Simulation summary

| Formula | System | Theory | Remark | ΔE relative to the polar Pca2_1 phase [meV per formula unit] |
|---|---|---|---|---|
| t-phase (P42/nmc) HfO2 containing 12.5 at.% La on a cation basis and compensating V_O on 3.12% of the O sites, with La successively filling adjacent cation planes parallel to (001) of the polar phase | Hf28La4O62 cell at its equilibrium lattice parameters | PBEsol | the same calculation in r2SCAN+rVV10 missed its lab check; the polar phase is strongly distorted; the tetragonal cell is distorted, and is tetragonal only on average | -22.5 |
| tetragonal polymorph of Hf0.5Zr0.5O2 (P42/nmc) with 12.5% of its cation sites taken by La and 6.25% by W | fully relaxed, single Hf13Zr13La4W2O64 SQS | r2SCAN | the same calculation in r2SCAN+rVV10 missed its lab check; the tetragonal cell is distorted, and is tetragonal only on average | -41.1 |
| monoclinic (P21/c) HfO2 with Ca on 3.12% of the cation sites and W on 3.12% of the cation sites | stress-free, one quasi-random Hf30CaWO64 cell | r2SCAN | not checked against measurements | -54.8 |
| P42/nmc HfO2 containing 3.12 cation% Al, 3.12 cation% Y and compensating vacancies on 1.56% of O sites | fully relaxed, single Hf30AlYO63 SQS | HSE06 on r2SCAN+rVV10 geometries | the same calculation in r2SCAN+rVV10 missed its lab check; the tetragonal cell is distorted, and is tetragonal only on average | 23.4 |
| antipolar orthorhombic (Pbca) ZrO2 with Sr on 6.25% of the cation sites and Ta on 12.5% of the cation sites | stress-free, one quasi-random Zr26Ta4Sr2O64 cell | LDA | not checked against measurements | -10.9 |
| antipolar orthorhombic (Pbca) HfO2 with Eu on 6.25% of the cation sites and compensating vacancies on 1.56% of the O sites | stress-free, one quasi-random Hf30Eu2O63 cell | r2SCAN+rVV10 | not checked against measurements | -14.8 |
| antipolar orthorhombic (Pbca) Hf0.75Zr0.25O2 with Gd on 6.25% of the cation sites and compensating vacancies on 1.56% of the O sites | stress-free, one quasi-random Hf23Zr7Gd2O63 cell | LDA | not checked against measurements | -9.8 |
| Y-doped tetragonal (P42/nmc) Hf0.75Zr0.25O2 with Y on 12.5% of cation sites and compensating vacancies on 3.12% of O sites | fully relaxed, single Hf21Zr7Y4O62 SQS | r2SCAN+rVV10 | this method missed its lab check | -5.6 |
| antipolar orthorhombic (Pbca) ZrO2 with Mg on 6.25% of the cation sites and Nb on 12.5% of the cation sites | stress-free, one quasi-random Zr26Nb4Mg2O64 cell | HSE06 on r2SCAN+rVV10 geometries | not checked against measurements | 0.3 |
| Sr-doped tetragonal (P42/nmc) Hf0.25Zr0.75O2 with Sr on 3.12% of cation sites and compensating vacancies on 1.56% of O sites | fully relaxed, single Zr24Hf7SrO63 SQS | LDA | the same calculation in r2SCAN+rVV10 missed its lab check | 8.7 |
| P21/c monoclinic phase of ZrO2 with Sr dopants on 6.25% of cation sites and W co-dopants on 6.25% | fully relaxed, single Zr28Sr2W2O64 SQS | PBEsol | not checked against measurements | -34.1 |
| P21/c monoclinic phase of HfO2 with Al dopants on 3.12% of cation sites and V co-dopants on 3.12% | fully relaxed, single Hf30AlVO64 SQS | PBEsol | not checked against measurements | -61.5 |
| P21/c ZrO2 co-doped with 3.12% Al on the cation sublattice and 1.56% Cl on the anion sublattice | fully relaxed, single Zr31AlO63Cl SQS | r2SCAN | not checked against measurements | -47.0 |
| scandium and molybdenum co-doped o-Hf0.5Zr0.5O2 (Pbcn), dopant contents 12.5% Sc and 6.25% Mo of cation sites | fully relaxed, single Hf13Zr13Sc4Mo2O64 SQS | PBEsol | not checked against measurements | 50.2 |
| P42/nmc ZrO2 containing 3.12 cation% Y, 3.12 cation% Gd and compensating vacancies on 1.56% of O sites | fully relaxed, single Zr30YGdO63 SQS | r2SCAN+rVV10 | this method missed its lab check | -2.0 |
| monoclinic HfO2 (P21/c) with Sr on 3.12% of its metal sites, 1.56% of its O sites vacant as charge compensation and an extra 1.56% vacant without it | fully relaxed, single Hf31SrO62 SQS | r2SCAN | not checked against measurements | -43.9 |
| antipolar orthorhombic Pbca Hf0.5Zr0.5O2 with cation fractions of 9.38% yttrium and 9.38% vanadium | fully relaxed, single Hf13Zr13Y3V3O64 SQS | r2SCAN | not checked against measurements; the polar phase is strongly distorted | 31.2 |
| yttrium and tungsten co-doped o-HfO2 (Pbcn), dopant contents 12.5% Y and 6.25% W of cation sites | fully relaxed, single Hf26Y4W2O64 SQS | PBEsol | not checked against measurements | 51.5 |
| P21/c monoclinic phase of Hf0.5Zr0.5O2 with Mg dopants on 6.25% of cation sites and W co-dopants on 6.25% | fully relaxed, single Hf14Zr14Mg2W2O64 SQS | PBEsol | not checked against measurements | -49.9 |
| antipolar orthorhombic Pbca ZrO2 with cation fractions of 3.12% magnesium and 6.25% tantalum | fully relaxed, single Zr29Ta2MgO64 SQS | PBEsol | not checked against measurements | -10.8 |
| antipolar orthorhombic Pbca ZrO2 with cation fractions of 6.25% barium and 6.25% tungsten | fully relaxed, single Zr28Ba2W2O64 SQS | LDA | not checked against measurements | -11.9 |
| Ho-doped orthorhombic Pbcn HfO2 with 6.25% of cation sites doped and charge-compensating O vacancies on 1.56% of O sites | fully relaxed, single Hf30Ho2O63 SQS | PBEsol | not checked against measurements | 86.0 |
| antipolar orthorhombic Pbca ZrO2 with cation fractions of 6.25% aluminum and 3.12% tungsten | fully relaxed, single Zr29Al2WO64 SQS | PBEsol | not checked against measurements | 4.7 |
| P21/c ZrO2 co-doped with 3.12% La and 3.12% Sc on the cation sublattice, charge-compensated by vacancies on 1.56% of O sites | fully relaxed, single Zr30LaScO63 SQS | r2SCAN | not checked against measurements | -37.0 |
| antipolar orthorhombic (Pbca) Hf0.5Zr0.5O2 with Sc on 6.25% of the cation sites and P on 6.25% of the cation sites | stress-free, one quasi-random Hf14Zr14Sc2P2O64 cell | r2SCAN+rVV10 | not checked against measurements | 11.7 |
| P21/c monoclinic phase of HfO2 with Mg dopants on 3.12% of cation sites and Ta co-dopants on 6.25% | fully relaxed, single Hf29Ta2MgO64 SQS | r2SCAN+rVV10 | not checked against measurements | -43.3 |
| antipolar Pbca-HfO2 with 18.8% of the host cations replaced by europium and 4.69% of the oxygen sites left vacant to compensate | fully relaxed, single Hf26Eu6O61 SQS | LDA | not checked against measurements; the polar phase is strongly distorted; a more distorted form of the stress-free polar phase is lower; a more distorted form of the stress-free antipolar phase is lower | -28.6 |
| Ga-doped orthorhombic Pbcn Hf0.75Zr0.25O2 with 12.5% of cation sites doped and charge-compensating O vacancies on 3.12% of O sites | fully relaxed, single Hf21Zr7Ga4O62 SQS | r2SCAN | not checked against measurements | 29.4 |
| antipolar orthorhombic (Pbca) Hf0.5Zr0.5O2 with Ta on 12.5% of the cation sites and N on 6.25% of the anion sites | stress-free, one quasi-random Hf14Zr14Ta4O60N4 cell | HSE06 on r2SCAN+rVV10 geometries | not checked against measurements | -3.6 |
| P21/c Hf0.5Zr0.5O2 co-doped with 3.12% La on the cation sublattice and 1.56% H on the anion sublattice | fully relaxed, single Zr16Hf15LaO63H SQS | r2SCAN | not checked against measurements | -41.3 |
| (Y, Cl)-codoped ZrO2 in the antipolar Pbca structure (6.25% cation and 3.12% anion substitution, respectively) | fully relaxed, single Zr30Y2O62Cl2 SQS | r2SCAN | not checked against measurements | -12.9 |
| monoclinic (P21/c) HfO2 with Tb on 18.8% of the cation sites and compensating vacancies on 4.69% of the O sites | stress-free, one quasi-random Hf26Tb6O61 cell | r2SCAN+rVV10 | not checked against measurements; the polar phase is strongly distorted | 31.7 |